[HSE06] monoclinic ZrO2 (P21/c), F on O's site next to F on O's site, charge +1, spin 1/2, on the O site with 3 Zr at a mean 2.09 Å and the O site with 3 Zr at a mean 2.09 Å, about C1 symmetry, nucleus: Zr with 7 O at 2.07 to 2.30 Å, 3.33 Å from the atom with the most spin (remark: hardly checked against measurements for such a metal; the orbital term is left out, and may be large; the isotropic part lacks core polarization): axial ⁹¹Zr hyperfine coupling b (A∥ = a + 2b) = -1.21 MHz
[PBEsol on HSE06 geometries] ordered Hf₀.₅Zr₀.₅O₂ (Pc, No. 7), vacancy on the oxygen sublattice paired with a silicon-on-hafnium substitution, polar orthorhombic phase, Hf and Zr in alternate (001) planes, charge +1, spin 1/2, on the O site with 2 Hf and 2 Zr at a mean 2.19 Å, about C1 symmetry, nucleus: Zr with 6 O at 2.04 to 2.26 Å, 3.49 Å from the atom with the most spin (remark: hardly checked against measurements for such a metal; this charge is never the stable one; the orbital term is left out, and may be large; the isotropic part lacks core polarization): axial ⁹¹Zr hyperfine coupling b (A∥ = a + 2b) = -12.9 MHz